DFT results

Q: What does DFT-r2SCAN give for an unsupported Ø 0.87 nm nanowire with [100] axial orientation, made of AlPt (space group P2₁3, cubic) (20 atoms/cell, cell formula Al₁₀Pt₁₀)?
A: The average bond length change upon relaxation from the ideal cut is -1.7 % and the maximum internuclear distance across the wire is 7.2 angstrom.

Q: What does r2SCAN+rVV10 give for the reaction Ru(EtCp)2 → C14H17Ru* + H* (by C-H scission; Ru(EtCp)2 = bis(ethylcyclopentadienyl)ruthenium) at a full inhibitor layer of benzenethiol (bound by PhSH → C6H5* + S* + ½ H2; 1.9 per nm²) on clean Ru(0001) (A = 1.57 nm² per cell) (remark: an unconfirmed saddle; the inhibitors move aside, over an unknown barrier)?
A: The reacting C-H distance at the transition state is 1.58 angstrom, the reacting H-Ru distance at the transition state is 1.78 angstrom and the reacting C-Ru distance at the transition state is 2.07 angstrom.

Task: estimate the transition-state theory on rev-vdW-DF2//r2SCAN+rVV10 result for the reaction [C4H9S]* + Ru(tmm)(CO)3 → [C4H9S]Ru(tmm)(CO)2* + CO (Ru(tmm)(CO)3 = tricarbonyl(trimethylenemethane)ruthenium) at a full inhibitor layer of butanethiol (bound by BuSH → C4H9S* + ½ H2; 5.6 per nm²) on bare TiN(100) slab (surface cell area 1.78 nm², p = 10 Pa) (remark: not checked against measurements; from a constrained structure, not a true saddle; the reference layer relaxed to a lower form; with estimated vibrations).
Answer: log10 of the probability of reaction per gas-surface collision at 250 °C -55.5

Q: What does DFT-r2SCAN give for an O atom (neighbours Zn at 1.97 Å (which has 4 O), Zn at 2.05 Å (4 O), In at 2.09 Å (5 O), Zn at 2.13 Å (4 O); 3.0 Å from the defect) at an O vacancy holding two H (charge 0; as two H on metals; the missing O was bonded to 1 In, 1 Ga and 1 Zn; nearest metals Ga at 1.7 Å, Zn at 1.8 Å, In at 2.7 Å, Zn at 2.8 Å and In at 3.5 Å) in amorphous InGaZnO4 of low density (5.24 g/cm³) (remark: such values missed their lab check; a learned potential made the glass; the sign means little, as η is near 1)?
A: The NQCC C_Q for ¹⁷O is 3.59 MHz and the EFG asymmetry parameter η is 0.89.

Q: What does ωB97M-V//r2SCAN+rVV10 give for the reaction Si-H* + aniline → Si-NHPh* + H2 on α-cristobalite SiO₂(101) surface with 4.9 Si-H groups per nm² (A = 1.63 nm² per cell) (remark: r2SCAN+rVV10 missed its lab check on barriers)?
A: The barrier height measured from the adsorbed state is 2.02 eV and the transition-state level, with the zero of energy at the separated reactants is 1.51 eV.

Q: What does DFT-r2SCAN give for InP₃ (space group R-3m, rhombohedral) (r2SCAN-relaxed structure)?
A: The ρ₀λ product along a (constant mean free path approximation) is 91.3 ×10⁻¹⁶ Ω m², the ρλ along the c axis at constant λ is 88.7 ×10⁻¹⁶ Ω m² and the resistivity scaling figure of merit ρλ (constant-λ approximation, from orientation-averaged σ) is 90.4 ×10⁻¹⁶ Ω m².

Task: estimate the DFT (LDA) result for RP-phase Ca₃Hf₂O₇ ((001) film at -2% biaxial strain, space group Cmc21, the ideal Ruddlesden-Popper cell's axes a ≤ b, single domain at 0 K and fixed strain) (remark: not checked against measurements).
Answer: average static dielectric constant 23.7, static out-of-plane permittivity 26.3, zero-frequency relative permittivity along a 22.4, static dielectric constant along b 22.4 and total (ionic + electronic) dielectric constant in the c direction 26.3

Q: What does r2SCAN+rVV10 give for wz-AlN:Mg,V with 33.3% Mg and 16.7% V as percentages of all cation sites (fully relaxed Al₂₄Mg₁₆V₈N₄₈ supercell, one special quasi-random structure) (remark: this method missed its lab check; functionals disagree widely)?
A: The electromechanical coupling coefficient k_t² is 16.0 %.